Simulation summary

Within optB86b-vdW, a pair of Ga₂Te₃ monolayers isostructural with α-In₂Se₃ and stacked fourfold side to fourfold side as AcBbA (lower) and BcCaB (upper) (sites lettered from the bottom, anions in capitals) (remark: not checked against measurements; rough, as the gap is nearly or fully closed; a layer's own planes slip at some shifts, so it may keep its form only by symmetry) is found to have a vacuum-aligned VBM (upper-side vacuum) of -5.223 eV and an EC − E_vac,top of -5.139 eV.
Within transition-state theory on r2SCAN+rVV10 with PBEsol's prefactor, a Zn monomer at a close-packed step on V(110) (remark: this method missed its lab check on barriers; only a scale, as the barrier is under 3 kT) is found to have an edge-diffusion jump rate per path along the base of the step at 400 °C of 1.2e+11 s⁻¹.
Random substitution of nickel by tungsten in nickel disilicide in Fm3̄m, No. 225 (12.1 per 100 lattice sites, or 36% of the Ni sites) was studied in PBEsol (remark: many defects may have changed form on relaxing; a cell changed shape, which a film might not allow; not fully relaxed), where its typical nearest-neighbor distance d(W–W) equals 3.23 angstrom, its typical interatomic distance from tungsten to the closest nickel atom equals 3.86 angstrom, its typical interatomic distance from tungsten to the closest silicon atom equals 2.43 angstrom, its typical nearest-neighbor distance d(Ni–Ni) equals 3.61 angstrom, its typical interatomic distance from nickel to the closest silicon atom equals 2.27 angstrom and its typical nearest-neighbor distance d(Si–Si) equals 2.53 angstrom.
Within r2SCAN with half a core hole, an O atom (neighbours Zn at 1.89 Å (which has 4 O), In at 2.03 Å (5 O), In at 2.17 Å (6 O)) in amorphous indium gallium zinc oxide with an atomic ratio of In:Ga:Zn = 2:2:1 (defect-free, quenched sample 6, 1 eV broadening, energy scale calibrated to ZnO's measured peak) (remark: such values missed their lab check; a learned potential made the glass) is found to have an O K-edge absorption onset at a cross section of 0.25 Mb of 531.04 eV, a center of mass of the O K-edge XAS spectrum between 528 and 548 eV of 538.50 eV, an energy position of peak 1 of 2 in the O K-edge X-ray absorption near-edge structure of 533.1 eV and an O K-edge photoabsorption peak location (no. 2 of 2) of 536.5 eV.
Within r²SCAN, a freestanding 0.64 nm thick membrane with (110) surface orientation, made of triniobium aluminide in Pm3̄n, No. 223 (7 atomic layers, both faces Nb-terminated and cut 0.92 Å above the next Al layer, 300 K, current along [1-10]) (remark: not checked against measurements) is found to have a Sharvin conductance per unit width with EF shifted by -0.2 eV of 5.28 G₀/nm, a Sharvin conductance per unit width with EF shifted by -0.1 eV of 4.67 G₀/nm, a Sharvin conductance per unit width with EF shifted by +0.1 eV of 3.29 G₀/nm and a Sharvin conductance per unit width with EF shifted by +0.2 eV of 3.54 G₀/nm.
A complex of titanium on the zirconium site and carbon on the oxygen site in monoclinic zirconium oxide in P2₁/c, No. 14 (charge -2, on the O site with 4 Zr at 2.15 to 2.27 Å, atom: Ti with 1 C at 1.90 Å and 6 O at 1.98 to 2.56 Å, part of the defect) was studied in PBEsol ΔSCF on r2SCAN geometries (remark: such values missed their lab check, which had only other elements), where its Ti 2p core-level shift with respect to Ti_Zr in the 0 charge state equals -1.95 eV.
Within r²SCAN, an O atom (bonded to 1 In, 1 Ga and 3 Zn; 2.65 Å from the defect) at an O vacancy holding one H (charge -1; as H on metal; the missing O was bonded to 1 Ga and 3 Zn; nearest metals Zn at 1.6 Å, Zn at 1.8 Å, Ga at 1.9 Å, Zn at 2.0 Å and In at 3.4 Å) in amorphous InGaZnO4 (remark: such values missed their lab check; a learned potential made the glass; metals trap two of the electrons, and in HSE06 such forms are almost never as stable as charge +1) is found to have an oxygen-17 quadrupolar coupling C_Q of -2.27 MHz and a quadrupolar asymmetry parameter ηQ of 0.80.
Within rev-vdW-DF2, the reaction HF* → F* + H* on Al-terminated Al3Ta(110) precovered with 17.2 F per nm² (1.4 nm² cell) (remark: this method missed its lab check on clean surfaces' barriers; the surface itself rearranges; the layer rearranges into a lower form than its reference; the layer has a lower arrangement that the search missed; counts from the reactant's rearranged layer; the top may be too high, as its layer is in a higher form than the reactant's; may include a further rebuilding of the surface; the layer is metastable) is found to have an activation barrier relative to the adsorbed reactant of 1.35 eV and a reverse Ea relative to isolated adsorbed products of 2.35 eV.
Within harmonic transition-state theory on RPBE//rev-vdW-DF2, SiH₂Cl₂* → SiH₂Cl* + Cl* on the Ni-terminated (100) surface of δ-Ni₂Si (b < a < c setting) with 2.9 CH₂CHCH₂/nm² preadsorbed (1.05 nm² cell) (remark: the layer rearranges into a higher form than its reference, and a lower one may exist) is found to have a log10 of the forward rate constant in s⁻¹ at 200 °C of 1.1, a log10 of the forward rate constant in s⁻¹ at 300 °C of 3.2, a log10 of the forward rate constant in s⁻¹ at 400 °C of 4.6, a log10 of the reverse reaction rate per site in s⁻¹ at unit coverages and 300 °C of 3.1 and a log10 of the probability of reaction per impinging gas molecule at 300 °C, provided the layer does not block it of -13.7.
Within r2SCAN+rVV10, a single V adatom on bare InP(110) (remark: this method missed its lab check on barriers; the adatom is metastable, as it's lower once it enters or rearranges the surface; it may sink or react before it hops; it lies within the top layers, so is no ordinary adatom; functionals disagree on its spin) is found to have a lowest hopping diffusion barrier of 0.515 eV.
Within CCSD(T)//ωB97X-D3(BJ), the gas-phase dissociation Si(OMe)2(OEt) → Si(OMe)2 + OEt (remark: not checked against measurements; a structure keeps a stray imaginary mode) is found to have a D_0 of 2.83 eV.
Within HSE06, a complex of hafnium on the silicon site and carbon on the silicon site in β-silicon nitride in P6₃/m, No. 176 (charge +1, spin 1/2, about C1 symmetry, nucleus: N with 2 Si at 1.70 to 1.71 Å and 1 Hf at 1.99 Å, 2.67 Å from the atom with the most spin) is found to have a ¹⁴N principal hyperfine coupling constant (smallest in magnitude) of 3.91 MHz, a principal component of A(¹⁴N) with the second-largest magnitude of 4.00 MHz, a largest-magnitude principal component of the nitrogen-14 hyperfine interaction of 23.3 MHz and a core spin-polarisation contribution to the ¹⁴N Fermi contact term of -6.25 MHz.
Within r2SCAN ΔSCF on r2SCAN+rVV10 geometries, a C atom (in C2H3O2; bonded to 3 H and C) of reacted acetic acid (split into C2H3O2 (on Al) and H (on O)) on AlN(0001) with OH (θ = 3/4) and H₂O (θ = 1/4) coadsorbed on separate top-layer Al atoms (coverage 1.00 per nm²) (remark: its lab check passed, but had no case like this; the slab has an unscreened polarization field; the surface is metastable, as it has a lower form; the slab's own field lowers the top's lines by roughly 0.55 eV against the substrate's; other products may be lower) is found to have a binding energy Eb of the carbon 1s level with respect to the vacuum level of the surface without adsorbates (calibrated to one measured line) of 290.08 eV.
Within r2SCAN with HSE06 band edges, interstitial Si in MgZn3Se4 in P-43m (an ordered alloy, in the growth that favours it most, with chemical potentials relative to the elements of 0 eV for Si) (remark: a lower state may be missing; the guest may have taken a host atom's site; an unsure finite-size correction; not checked against measurements) is found to have a formation energy at the VBM for charge state +4 of -0.62 eV.
Nitrogen on the oxygen site in hexagonal lanthanum(III) oxide in P3̄m1, No. 164 (net spin 2 μB at charge +3 and 1 μB at charge +2) was studied in HSE06 (remark: one charge is never the lowest (negative U); the host also self-traps holes; such energies were too low in their lab check), where its vertical emission energy for radiative capture of a hole by the defect in charge state +2 equals 0.28 eV and its E_opt (vertical), hole photoionization to the valence band from charge +3 equals 2.89 eV.
Within optB86b-vdW, a parallel bilayer of CdI2-type ZnBr2 on ZrS2 midway between AbC AbC and AbC BcA stacking (sites lettered from the bottom, anions in capitals, strained to a common lattice) (remark: not checked against measurements; sensitive to the choice of valence shells) is found to have a relative energy with respect to AbC AbC stacking of 17.34 meV per unit cell and a vertical separation between the closest atomic planes of neighboring layers of 3.217 angstrom.
A loss peak (mostly the Si-H stretch of SiH bonded to three Ge) in the infrared difference spectrum (after less before, reacting groups only, field normal to the surface, 20 cm-1 line width) of the step Si-H* + Hf(NEtMe)4 → Si-Hf(NEtMe)3* + HNEtMe on Si0.5Ge0.5(100)-(2×1), with one H on each dimer atom (1.2 nm² cell) was studied in r2SCAN+rVV10 (remark: one random arrangement of the alloy; the product may have lower forms), where its harmonic vibrational wavenumber ν̃ equals 2160 1/cm.
Within DD-RSH-CAM, nickel on the aluminum site in ordered In₀.₅Al₀.₅P in P4̄m2, No. 115 is found to have a r_min(Ni–P), charge state q = 0 of 2.41 angstrom, a displacement of Ni from the lattice site in charge state 0 of 0.09 angstrom, a r_min(Ni–P), charge state q = -1 of 2.41 angstrom and a displacement of Ni from the lattice site in charge state -1 of 0.11 angstrom.
A Zn atom (neighbours O at 1.90, 2.03, 2.06 and 2.20 Å; H at 1.73 Å; nearest metal Zn at 2.93 Å; 1.73 Å from the defect) at interstitial H (charge -1; as H on metal; nearest metals Zn at 1.7 Å, Zn at 1.9 Å, In at 2.3 Å, Ga at 2.4 Å and Zn at 3.1 Å) in amorphous indium gallium zinc oxide with an atomic ratio of In:Ga:Zn = 5:1:3 was studied in r²SCAN (remark: not checked against measurements; a learned potential made the glass; usually not the lowest form at this charge; without the cell's charged background, about 0.2 eV higher per unit of positive charge; with the core hole its sign may differ), where its initial-state ΔBE(Zn 1s) vs. the Zn mean in the defect-free film equals 0.24 eV and its change in the atom's initial-state Zn 1s binding energy on introducing the defect equals 0.04 eV.
A surface As atom (bonded to 3 Ga, and to Mg of the adsorbate; 0.2 Å below the adsorbate-free surface's top heavy atom) beside intact adsorbed MgCp2 on bare GaAs(110) (coverage 0.74 per nm²) was studied in PBEsol ΔSCF on r2SCAN+rVV10 geometries (remark: its lab check passed, but had no case like this; partly dissociated, with a bond stretched by over 18%), where its ΔBE(As 3d5/2) vs. the substrate peak equals -0.16 eV.
Within r2SCAN+rVV10, a single S adatom on Os(0001) is found to have a nearest-neighbor Os distance at the saddle point of the minimum-barrier hop of 2.29 angstrom, an elevation above the unadsorbed surface's outermost atom at the activated state of the easiest hop of 1.85 angstrom, a Bader charge at the transition state for the most favourable hop of -0.46 e and an absolute Hirshfeld spin moment of the adatom at the saddle point of the easiest hop of 0.00 μ_B.
An O atom (bonded to 1 In and 2 Ga at 1.83 to 2.16 Å) (the higher in coupling of 2 such) in amorphous In-Ga oxide (In:Ga = 1:1) (defect-free, quenched sample 6) was studied in r²SCAN (remark: such values missed their lab check; a learned potential made the glass), where its oxygen-17 quadrupolar coupling C_Q equals 5.67 MHz and its quadrupolar asymmetry parameter ηQ equals 0.56.
Molybdenum in an interstitial position in rhombohedral barium titanium oxide in R3m, No. 160 was studied in HSE06 (remark: the guest may have taken a host atom's site), where its r_min(Mo–O), charge state q = +6 equals 1.79 angstrom, its r_min(Mo–O), charge state q = +5 equals 1.80 angstrom, its r_min(Mo–O), charge state q = +4 equals 1.83 angstrom and its r_min(Mo–O), charge state q = +3 equals 1.91 angstrom.
A gain peak (mostly the O-H stretch of weakly hydrogen-bonded OH bonded to Si) in the infrared difference spectrum (after less before, reacting groups only, field normal to the surface, 20 cm-1 line width) of the step O-H* + HfCl4 → O-HfCl3* + HCl on α-cristobalite SiO₂(101) surface with 2.4 trimethylsiloxy and 2.4 OH groups per nm² (1.6 nm² cell) was studied in r2SCAN+rVV10 (remark: not checked against measurements; one of several forms of this termination; the product may have lower forms), where its per-cell gain in infrared absorption intensity, given as that of one equally tall line equals 12 km/mol.
Within HSE06, a complex of substitutional zinc and substitutional bismuth in c-silicon (charge 0, spin 1/2, about Cs symmetry, nucleus: Si with 4 Si at 2.35 to 2.36 Å, 3.76 Å from the atom with the most spin) (remark: probably depends on the cell's size; the isotropic part lacks core polarization) is found to have a Fermi-contact hyperfine coupling a for silicon-29 of -11.7 MHz and an anisotropic HF interaction constant b for ²⁹Si (defined by A∥ = a + 2b) of -4.95 MHz.
Within r2SCAN+rVV10, one H2 molecule in vitreous Hf₂Si₂O₅N₂ (at one cell's lowest site, centred 2.54 Å from the nearest atom of the undisturbed glass, closest contact H to N 2.41 Å, at rest) (remark: a learned potential made the glass) is found to have a net charge of the molecule from Bader analysis of 0.00 e, an intramolecular bond distance of 0.757 angstrom, a max. glass-atom displacement of 0.14 angstrom and a host strain energy of 0.05 eV.
the reaction of RhCl₃ with Si₂Cl₆ to form Rh(SiCl₃)Cl₂ and SiCl₄ in the gas phase was studied in ωB97X-D3(BJ), where its length of the newly formed Si–Cl bond in the second product equals 2.02 angstrom, its Mayer bond order of the second product's new silicon–chlorine bond equals 1.25 and its Hirshfeld charge at the Si center of the second product equals 0.34 e.
Within HSE06 on r2SCAN geometries, an O atom (bonded to 2 In and 1 Zn at 1.88 to 2.13 Å) in amorphous indium gallium zinc oxide with an atomic ratio of In:Ga:Zn = 3:1:1 (defect-free, quenched sample 8) (remark: such values missed their lab check; a learned potential made the glass) is found to have an oxygen-17 quadrupolar coupling C_Q of 4.72 MHz.
the gas-phase addition Mo((CH3)3CN)2Cl2 + SiH4 → MoH(SiH3NC(CH3)3)((CH3)3CN)Cl2 was studied in ωB97M-V//ωB97X-D3(BJ) (remark: not checked against measurements), where its ΔH‡(298 K) relative to separated reactants on the singlet surface equals 78.4 kJ/mol.
Within harmonic transition-state theory on rev-vdW-DF2, the reaction CH3CH(CH3)OH* → CH3C(CH3)OH* + H* on Rh(111) precovered with 3.0 PF3 per nm² (1.01 nm² cell) (remark: this method missed its lab check on clean surfaces' barriers; any barrier to entering the layer is left out; may be too fast, as any rise to the separated fragments isn't counted) is found to have a log10 of the probability of reaction per impinging gas molecule at 300 °C, provided the layer does not block it of -1.7.
the gas-phase ion-pair formation e⁻ + S(NHMe)(NEtMe) → S(NEtMe)⁻ + NHMe⁺ (rearranged) + e⁻ was studied in ωB97M-V//ωB97X-D3(BJ) (remark: not checked against measurements), where its thermochemical threshold Eth(0 K) equals 7.00 eV.
An O atom (bonded to 3 In and 1 Zn; 3.15 Å from the defect) at an O vacancy (charge +2; the missing O was bonded to 3 In and 1 Zn; nearest metals In at 2.3 Å, In at 2.4 Å, In at 2.7 Å, Zn at 2.8 Å and Zn at 3.2 Å) in a-In-Zn-O (cation ratio In:Zn = 1:5) was studied in r²SCAN (remark: such values missed their lab check; a learned potential made the glass), where its oxygen-17 quadrupolar coupling C_Q equals -2.47 MHz and its quadrupolar asymmetry parameter ηQ equals 0.77.